HSE06+D3(BJ) run on Pt₃TaSe₈ (C2/m), +1.6% uniaxial strain along [001] finished: volume = 20.4 Å³/atom
MS2 run on ordered Cd₀.₂Zn₀.₈Se (I-4m2), on the lattice of PbZn4Se5 finished: mean electron mass = 0.10 m_e
HSE06 run on NbTaZnBa₃O₉ (P3m1) finished: volume = 13.7 Å³/atom
r2SCAN+rVV10 run on W₃S₂Se₂Te₂ (P3m1), at 1.5 GPa finished: hole mass (harmonic mean over directions) = 0.972 m_e
r2SCAN run on PbTlCl₃ (Pnma) (remark: doubtful) finished: mean electron mass = 0.51 m_e
r2SCAN run on Al₂Ir₂FeMnTa₂ (P-4m2) finished: net moment = 0.12 μB/atom
PET-OMat-S (machine-learned potential) run on Cd₂Ti₅ (C2/m) finished: shear modulus (Hill average) = 43.32 GPa, Young's modulus (Hill average) = 112.7 GPa, Poisson's ratio (Hill average) = 0.301, longitudinal speed of sound in a polycrystal = 5.006 km/s, transverse speed of sound in a polycrystal = 2.671 km/s, elastic Debye temperature = 338.1 K
HSE06 run on IrCu₅ (Amm2) finished: density of states within about 0.2 eV of the Fermi level = 0.356 states/eV per atom
HSE06 run on Co3RuAg6Cu6 (Pm) finished: calculated band gap = 0.00 eV
MS1 run on Al₈Pt₂Rh₃Ir₃ (Fmm2), Fmm2 order with 43% unlike pairs finished: density of states within about 0.4 eV of the Fermi level = 0.260 states/eV per atom
PBEsol run on HgMg7S6Se2 (P3m1) finished: onset of strong absorption (10 per μm) = 3.426 eV, reflectance at 589 nm = 17.02 %, refractive index at 589 nm = 2.399, extinction coefficient at 589 nm = 0.109, refractive index at 193 nm = 2.203, extinction coefficient at 193 nm = 1.488
DSH run on YCl₃ (Pmmn) finished: onset of strong absorption (10 per μm) = 7.641 eV, reflectance at 589 nm = 6.916 %, refractive index at 589 nm = 1.714, extinction coefficient at 589 nm = 0.000, refractive index at 193 nm = 1.941, extinction coefficient at 193 nm = 0.000
rSCAN run on AgHfF₆ (Fm-3m) finished: density of states within about 0.2 eV of the Fermi level = 0.717 states/eV per atom
LDA run on AlB2-type NbB2 (P6/mmm) finished: volume = 9.0 Å³/atom
PET-OMAD-S (machine-learned potential) run on NaScAs2O7 (C2), +1% biaxial strain in the (001) plane finished: volume = 13.5 Å³/atom
PBEsol+DMFT run on MnB4 (Pnnm), +1.5% uniaxial strain along [100] finished: largest lasting moment of a d shell in the paramagnet = 0.428 μB, largest instantaneous moment of a d shell = 1.797 μB, mass enhancement of the quasiparticles = 1.753
LDA run on AgScTe₂ (P3m1) finished: calculated band gap = 0.39 eV
r2SCAN run on Ni₃Pu (Pm-3m) (remark: doubtful) finished: density of states within about 0.2 eV of the Fermi level = 1.574 states/eV per atom, spin polarisation near the Fermi level = 93.12 %, shear modulus (Hill average) = 14.64 GPa, Young's modulus (Hill average) = 42.41 GPa, elastic constant C11 = 185.2 GPa, elastic constant C12 = 112.3 GPa
PET-OMat-S (machine-learned potential) run on InPt₆Mn (P4/mmm) finished: shear modulus (Hill average) = 52.42 GPa, Young's modulus (Hill average) = 143.8 GPa, elastic constant C11 = 230.7 GPa, elastic constant C12 = 160.7 GPa, elastic constant C13 = 164.8 GPa, elastic constant C33 = 231.4 GPa
PBEsol run on Hf4Mo3 (R-3m) finished: volume = 18.2 Å³/atom
HSE06 run on Pu2Rh2In (P4/mbm), +1.6% uniaxial strain along [100] finished: calculated band gap = 0.00 eV
PBEsol run on Cu₂Tl₂STe (Amm2) finished: volume = 25.7 Å³/atom
PET-OMat-S (machine-learned potential) run on Al₄Ni₂PtIr (R-3m) finished: shear modulus (Hill average) = 37.17 GPa, Young's modulus (Hill average) = 104.2 GPa, elastic constant C11 = 280.9 GPa, elastic constant C12 = 142.1 GPa, elastic constant C13 = 113.3 GPa, elastic constant C33 = 299.4 GPa
EAM (force field) run on PtPdTa₆ (Pm-3), +0.8% uniaxial strain along [111] finished: energy relative to the unstrained cell = 0.332 meV/atom, uniaxial stress, positive in tension = 0.737 GPa
PBEsol run on AuSbS (C2/m) finished: energy of formation = -0.10 eV/atom
MACE-MPA-0 (machine-learned potential) run on HfScNO₂ (I2₁2₁2₁) (remark: without LO-TO splitting) finished: top optical phonon = 814 cm-1
HSE06 run on HgAg₃Y₄ (P4/mmm) (remark: doubtful: it includes the strain energy of another functional's geometry) finished: energy of formation = -0.42 eV/atom
PBEsol run on Fe₂C (I4/mcm) finished: density of states within about 0.2 eV of the Fermi level = 0.892 states/eV per atom, spin polarisation near the Fermi level = -31.10 %, largest spin moment on one atom = 1.694 μB
PBEsol run on NiSrSeO₆ (P312) (remark: doubtful) finished: static permittivity = 11.2
r2SCANh run on W₃Se₃S₂Te (Cm), +2.25% shear strain between [100] and [010] finished: calculated smallest direct gap = 1.846 eV, median energy of the optical transitions = 4.992 eV
r2SCAN run on Ta2W6NbCo (Amm2) finished: energy of formation = 0.01 eV/atom
WC run on ZnHgAs2P2 (C2), C2 order with 83% unlike pairs (remark: doubtful: it includes the strain energy of another functional's geometry) finished: energy relative to the C2 order with 67% unlike pairs = 15.79 meV/atom